First-principles data

Calculations on a free-standing (001) slab of tetragonal (P42/nmc) Hf0.5Zr0.5O2 with 6 cation layers (hkl in the 3.6 × 3.6 × 5.2 Å setting, alternating-plane Hf/Zr ordering, in-plane lattice free to relax, areas as cut from the crystal, unpassivated) with one-shot HSE06 on r²SCAN+rVV10 orbitals and geometries (remark: not checked against measurements; the film left that phase as it relaxed, and what it became depends on the search) yield a slab energy in excess of the bulk crystal divided by the total area of both surfaces of 0.629 J/m2 and a relative energy ΔE referenced to monoclinic P21/c bulk of 293.2 meV per cation.